First-principles data

DD-PBE0 on HSE06 geometries run on wurtzite GaN [P63mc], Ta on Ga's site, charge +1, spin 1/2, about Cs symmetry, nucleus: N with 3 Ga at 1.97 to 1.98 Å and 1 Ta at 2.02 Å, 2.02 Å from the atom with the most spin finished: isotropic ¹⁴N hyperfine coupling a = -3.05 MHz, axial ¹⁴N hyperfine coupling b (A∥ = a + 2b) = 1.59 MHz, quadrupole coupling eQVzz/h of ¹⁴N = -1.09 MHz, net spin on the atom (in its Voronoi cell) = 0.046 electrons
PBEsol on HSE06 geometries run on m-HfO2, Li interstitial adjacent to Sc replacing Hf, charge +1, spin 1/2, about C1 symmetry, nucleus: O with 3 Hf at 2.04 to 2.16 Å, 2.73 Å from the atom with the most spin finished: isotropic ¹⁷O hyperfine coupling a = -7.41 MHz, axial ¹⁷O hyperfine coupling b (A∥ = a + 2b) = -13.7 MHz, net spin on the atom (in its Voronoi cell) = 0.088 electrons
HSE06+D3(BJ)//r²SCAN+rVV10 run on lone palladium adatom on the α-cristobalite SiO2(101) surface with 4.9 F atoms per square nanometre, non-reacted adsorption configuration (remark: the same calculation in r2SCAN+rVV10 missed its lab check; an atom lies within the surface) finished: binding energy against the free atom (positive if bound) = 0.44 eV
r²SCAN run on non-crystalline In–Ga–Zn oxide with [In]:[Ga]:[Zn] = 5:1:6, O atom (bonded to 2 In and 3 Zn; to 1 In and 3 Zn without the defect; 2.98 Å from the defect) at an O vacancy (charge 0; the missing O was bonded to 4 Zn; nearest metals Zn at 1.5 Å, Zn at 1.6 Å, Zn at 1.7 Å, Zn at 2.9 Å and Zn at 3.2 Å) (remark: such values missed their lab check; a learned potential made the glass) finished: quadrupole coupling C_Q of ¹⁷O = -2.78 MHz, field-gradient asymmetry η = 0.56
TASK run on an O vacancy near the interface of SiO2 on the polar faces of Al0.25Ga0.75N, 1.8 Å into the amorphous SiO2 from interface 2, the N face, (000-1), of Al0.25Ga0.75N against SiO2, at a site bonded to 1 Ga + 1 Si (remark: one site in one model; the defect moves or rebonds away from this site; not converged with the cell's size; the same calculation in HSE06 missed its lab check) finished: transition level above valence band of Al0.25Ga0.75N (+2/0) = 1.78 eV
optB88-vdW on rev-vdW-DF2 geometries run on bare CoSi2(111), ending in a Si-Co-Si trilayer, ordered monolayer of the carboxylic acid C7H6O2 (R-COOH → RCOO* + ½ H2, R = phenyl) (remark: not checked against measurements; a small difference, which magnifies errors) finished: reaction energy per added molecule (on going from 3.28 to 4.10 per nm², negative if favourable) = -3.0 eV
r²SCAN ΔSCF on r²SCAN+rVV10 geometries run on pristine MgO(100), C atom (in C5HF6O2; bonded to O and 2 C; one of 2 alike) of reacted hexafluoroacetylacetone (enol) (split into C5HF6O2 (on Mg) and H (on O)), adsorbed at an areal density of 0.71/nm² (remark: its lab check passed, but had no case like this; other products may be lower; less sure, as electrons probably drifted into a level that the hole pulls down) finished: core-level C 1s binding energy (from the vacuum level of the adsorbate-free surface, calibrated to one measured line) = 292.23 eV
PBE0-D3(BJ)/SMD//B3LYP-D4 run on the aqueous cleavage of the Ge-Si bond of Ge(SiH3)3-SiH3 (a cluster model of SiGe) by water (helped by NH3), 3 further explicit waters, etchant at 1 mol/L, direct path with no adduct (remark: this method missed its lab check; ωB97M-V's barriers for Ge and SiGe are far above those from measured etch rates) finished: Gibbs energy barrier at 25 °C (largest rise from the reactants or any minimum reached first) = 174.1 kJ/mol, log10 of the Eyring rate per bond in s⁻¹ (25 °C, 1 mol/L of etchant) = -17.7
RPBE run on oxygen adatom on copper (110) (remark: the same calculation in r2SCAN+rVV10 missed its lab check on barriers) finished: hopping diffusion barrier in the easiest direction = 0.205 eV, hopping diffusion barrier in the second easiest direction = 0.275 eV
r²SCAN+rVV10 run on borosilicate glass with four B to 15 Si (modelled as Si30B8O72), reaction B-O + H2 → B-H + H-O of one molecule with one B-O bond, at one 1.38 Å bond picked for a low product, with the attacked B bonded to 3 O, and the leaving O to 2 B at an angle of 130° to the bond (remark: this method missed its lab check on reaction energies; the glass is a bond-switching model) finished: free energy of reaction (each gas at 1 bar, 25 °C) = 0.92 eV, free energy of reaction (each gas at 1 bar, 400 °C) = 1.37 eV, free energy of reaction (each gas at 1 bar, 900 °C) = 1.97 eV
rev-vdW-DF2 run on the reaction CH3CHCH3* → CH3CCH3* + H* on Mo/Si-terminated tetragonal MoSi2(110) (remark: not checked against measurements) finished: reaction energy (each species adsorbed separately) = 0.06 eV
HISS + transition-state theory with a kT/h prefactor run on V_O near the a-HfO2/a-SiO2 interface, 0.3 Å into the amorphous SiO2 from interface 2, total charge +1, reaction: H in the O vacancy → the vacancy + H on a nearby anion (remark: one path at one site in one model; not checked against measurements) finished: log10 of the zero-point-corrected forward rate per second (at 125 °C) = -18.8, log10 of the zero-point-corrected forward rate per second (at 400 °C) = -5.6
r²SCAN+rVV10 with HSE06 band edges run on ZnMgSe2 [P-4m2, tetragonal], Ru interstitial, alloy with ordered site occupancies (remark: a lower state may be missing) finished: highest stable charge = 2 e
DD-PBE0 on HSE06 geometries run on alpha-Al2O3 [R-3c], Co on Al's site, charge -2, spin 1, about C3 symmetry, nucleus: Al with 6 O at 1.80 to 2.08 Å, 2.72 Å from the atom with the most spin, mean of 3 alike finished: quadrupole coupling eQVzz/h of ²⁷Al = -3.11 MHz, net spin on the atom (in its Voronoi cell) = -0.002 electrons
rev-vdW-DF2 on r²SCAN+rVV10 geometries run on GeSe2 in the amorphous state, reaction Se-Se + HBr → Se-Br + H-Se of one molecule with one Se-Se bond, minimum from a search over such bonds (remark: the same calculation in r2SCAN+rVV10 missed its lab check on reaction energies; a learned potential made the glass) finished: reaction energy (from the free gas and the empty glass, negative if favourable) = -0.18 eV
HSE06 ΔSCF on r²SCAN+rVV10 geometries run on pristine AlN(10-10), surface N atom (bonded to 3 Al, and to Si of the adsorbate; 0.1 Å above the adsorbate-free surface's top heavy atom) beside intact adsorbed SiH2I2, adsorbed at an areal density of 1.08/nm² (remark: its lab check passed, but had no case like this; at best metastable, as a reacted form is lower) finished: core-level N 1s binding energy (from the vacuum level of the adsorbate-free surface, calibrated to one measured line) = 402.16 eV, core-level N 1s binding-energy shift (relative to the substrate's own line) = 1.04 eV
LDA run on bilayer of MoSiGeN4 (N-Ge-N-Mo-N-Si-N from the bottom) on MoSi2N4 in AbBcBbA CbBaBbC stacking, stacking listed bottom to top, anions in uppercase, layers strained to a common in-plane lattice constant (remark: not checked against measurements) finished: valence band maximum relative to the vacuum above = -4.921 eV, conduction band minimum relative to the vacuum above = -3.921 eV
ωB97M-V//ωB97X-D3(BJ) run on gas-phase ligand exchange YCp3 + Al(CH3)3 → Y(CH3)Cp2 + Al(CH3)2Cp (remark: not checked against measurements) finished: reaction enthalpy at 298 K = 121.5 kJ/mol, Gibbs energy of reaction at 100 °C and 1 bar = 101.3 kJ/mol, Gibbs energy of reaction at 200 °C and 1 bar = 96.3 kJ/mol, Gibbs energy of reaction at 300 °C and 1 bar = 91.4 kJ/mol, Gibbs energy of reaction at 400 °C and 1 bar = 86.6 kJ/mol
r²SCAN molecular dynamics run on Si3N4, N primary knock-on atom (PKA), β-Si3N4, site on a C3 axis, CN = 3 (Si), 182-atom cell, T = 0 K, E_PKA = 46.9 eV, initial velocity ≈3° off [10-10], 6° from a PKA→neighbor bond, impact parameter b = 0.2 Å to Si at 1.7 Å along the path, one MD run finished: kinetic energy of the struck atom (at 26.35 fs) = 1.81 eV, kinetic energy of the struck atom (at 39.68 fs) = 0.72 eV, kinetic energy of the struck atom (at 59.2 fs) = 0.29 eV, kinetic energy of the struck atom (at 88.4 fs) = 0.23 eV, kinetic energy of the struck atom (at 129.92 fs) = 0.12 eV, kinetic energy of the struck atom (at 194.41 fs) = 0.05 eV
rev-vdW-DF2 run on CH2N* → HCN* + H* on Al/Cu-terminated θ-CuAl2(101) (remark: this method missed its lab check) finished: activation barrier from the adsorbed reactant = 1.08 eV
HSE06 run on monoclinic ZrO2 [P21/c], F on O's site next to Ti on Zr's site, charge 0, spin 1/2, on the O site with 3 Zr at a mean 2.09 Å, about C1 symmetry, nucleus: O with 1 Ti at 2.03 Å and 2 Zr at 2.05 to 2.11 Å, 2.03 Å from the atom with the most spin finished: net p spin on the atom (in its PAW sphere) = -0.001 electrons
r²SCAN on r²SCAN+rVV10 geometries run on free-standing (110) slab of tetragonal (P42/nmc) Hf0.5Zr0.5O2 with 6 cation layers, Miller indices referred to a 3.6 × 3.6 × 5.2 Å cell, alternating Hf and Zr planes, 1 NH3 adsorbed per 26 Å² cell on each surface (remark: not checked against measurements; the bare film is only metastable; it may have no barrier to the lower form; only metastable) finished: energy change from the bare film (per NH3 taken up, negative if favorable) = -1.148 eV
r²SCAN run on non-crystalline In–Ga–Zn oxide with [In]:[Ga]:[Zn] = 2:3:1, In atom (neighbours O at 2.06, 2.13, 2.13 and 2.18 Å; nearest metal Ga at 3.11 Å; 2.47 Å from the defect) at an O vacancy holding one H (charge 0; as H on metal; the missing O was bonded to 2 In and 2 Ga; nearest metals Ga at 2.0 Å, Ga at 2.0 Å, In at 2.5 Å, In at 2.5 Å and In at 3.5 Å) (remark: a learned potential made the glass; this form is never the stable one in HSE06) finished: net s spin on the atom (in its PAW sphere) = 0.005 electrons, net p spin on the atom (in its PAW sphere) = 0.010 electrons, net d spin on the atom (in its PAW sphere) = 0.008 electrons
HSE06 ΔSCF run on SiO2/Si(001) stack stretched biaxially by 1.5%, O atom (bonded to 2 Si at 1.62 to 1.69 Å with an angle of 154°; 2.2 Å from the defect's centre; 1.9 Å into the Si from the interface) at a Si vacancy (charge -1; spin moment 1 μB; 2.1 Å into the Si from the interface) in a stack (remark: atoms' shifts narrowly missed their lab check; one small model of the interface; the mean of any spin-split line; atoms move off their sites; includes this model's interface dipole) finished: core-level O 1s binding-energy shift (relative to the mean line inside the amorphous SiO2 without the defect) = -2.43 eV